First-principles data

According to r2SCAN+rVV10, a loss peak (mostly the Si-H stretch of SiH bonded to Ge and two Si) in the infrared difference spectrum (after less before, reacting groups only, field normal to the surface, 20 cm-1 line width) of the step H* + H* → H2(g) (at the two atoms of one dimer (Si-H and Ge-H)) on otherwise clean Si(001)-2×1 (2.4 nm² cell) (remark: the product may have lower forms) has a harmonic frequency of 2171 cm-1.
At the PBEsol level, the band of the bend of OH bonded to two Hf (the 2nd highest in wavenumber of 5 such; 2 modes per cell) at the reacting site after the step O-H* + HfI4 → O-HfI3* + HI on OH-covered monoclinic HfO2(-111) (2.3 terminal OH nm⁻², 2.3 bridging OH nm⁻²) (supercell cross-section 1.3 nm²) (remark: such values missed their lab check in r2SCAN+rVV10; the product may have lower forms) shows an intensity-weighted band centre (harmonic) of 1021 cm-1.
According to PBEsol, the band of the symmetric N-H stretch of weakly hydrogen-bonded NH2 bonded to Si (the higher in wavenumber of 2 such; 3 modes per cell) at the reacting site before the step N-H* + HfCl4 → N-HfCl3* + HCl on (101) facet of SiO2 (α-cristobalite) terminated by NH2 at an areal density of 4.9 nm⁻² (supercell cross-section 1.6 nm²) (remark: such values missed their lab check in r2SCAN+rVV10; one of several forms of this termination) has an intensity-weighted band centre (harmonic) of 3285 cm-1.
According to ωB97X-D3(BJ), gaseous NiFCl (name: chlorofluoronickel) has a harmonic frequency 1 of 4 (lowest to highest) of 86 cm-1, a harmonic frequency 2 of 4 (lowest to highest) of 88 cm-1, a harmonic frequency 3 of 4 (lowest to highest) of 423 cm-1 and a harmonic frequency 4 of 4 (lowest to highest) of 714 cm-1.
At the RPBE at r2SCAN's lattice level, the C_Al–C_O center in α-Al2O3 (charge +3, C1 symmetry, local vibrational mode: the 3rd highest of 4, shared by the defect's C and C) (remark: its lab check passed, but had no case like this; the structure may be metastable in r2SCAN) shows a harmonic vibrational frequency of 982 cm-1.
At the RPBE at r2SCAN's lattice level, the C_N–C_Si center in beta-Si3N4 in No. 176 (charge +2, C1 but nearly Cs symmetry, local vibrational mode: the 2nd highest of 3) shows a harmonic vibrational frequency of 1289 cm-1.
According to HSE06 at r2SCAN's lattice, the Ti_Si–C_i center in 4H-SiC (4H polytype, charge -2, Cs symmetry, local vibrational mode: the 2nd highest of 2, mainly a stretch of Si-C) has a harmonic vibrational frequency of 1052 cm-1.
At the r2SCAN level, the F_i–H_i center in monoclinic ZrO2 in No. 14 (charge +1, C1 symmetry, local vibrational mode: the highest of 2, mainly a stretch of O-H) shows a harmonic vibrational frequency of 3581 cm-1, a harmonic frequency with the defect's H replaced by D of 2604 cm-1 and a harmonic wavenumber after ¹⁶O → ¹⁸O isotopic substitution of one oxygen atom 0.97 Å from the defect's hydrogen of 3569 cm-1.